* cubic PdTi6Sb (#200): DFT-r2SCAN electronic DOS in a window of about ±0.2 eV centered on the Fermi energy 0.919 states/eV per atom
* Cu3Au-type Ir3Hf: TPSS electronic DOS in a window of about ±0.2 eV centered on the Fermi energy 0.683 states/eV per atom, average band velocity magnitude at EF 4.937 10⁵ m/s
* tetragonal NbZrP (#139): DFT-PBEsol electronic DOS in a window of about ±0.2 eV centered on the Fermi energy 0.524 states/eV per atom, Hill shear modulus 72.12 GPa, modulus of elasticity (Hill average) 190.7 GPa, elastic constant C11 225.7 GPa, elastic constant C12 190.4 GPa, elastic constant C13 107.1 GPa
* cubic perovskite MoBaO3, -1% [111] uniaxial strain: DFT (LDA) electronic DOS in a window of about ±0.2 eV centered on the Fermi energy 0.378 states/eV per atom
* AgPtCu (P4/nmm), on the lattice of CoPtCu: DFT-r2SCAN electronic DOS in a window of about ±0.2 eV centered on the Fermi energy 0.308 states/eV per atom
* trigonal PdNiMnSe6 (#149): DFT-HSE06 (remark: not the ground state) electronic DOS in a window of about ±0.2 eV centered on the Fermi energy 0.230 states/eV per atom, spin polarisation near the Fermi level 65.66 %, largest local spin magnetic moment μ_spin 3.664 μ_B
* tetragonal Ni2TaB2 (#139), at the lattice parameters of HfNi2B2: rVV10 electronic DOS in a window of about ±0.2 eV centered on the Fermi energy 0.648 states/eV per atom
* orthorhombic Zr2HfLu (#65), at the lattice parameters of ScHfZr2: OFR2 electronic DOS in a window of about ±0.2 eV centered on the Fermi energy 1.336 states/eV per atom, average band velocity magnitude at EF 4.007 10⁵ m/s